Calculations on polar orthorhombic (Pca21) ZrO2 with N on 3.12% of the anion sites and compensating vacancies on 1.56% of the O sites (Zr32O61N2 cell, single-domain (111) film at -2% equibiaxial strain, index 1 for the long axis and 3 for the direction of polarization with respect to fluorite) with LDA (remark: not checked against measurements) yield a C11 of 426 GPa, a C22 of 412 GPa, a C33 of 394 GPa, a C23 of 149 GPa, a C13 of 153 GPa and a C12 of 192 GPa.

With PBEsol on HSE06 geometries, we obtain for the N-Au pair (N_Si–Au_Si) in silicon (charge +1, spin 1/2, about C1 symmetry, nucleus: Au with 3 Si at 2.42 to 2.44 Å, part of the defect, 2.42 Å from the atom with the most spin) a local spin population from Voronoi analysis of 0.149 electrons.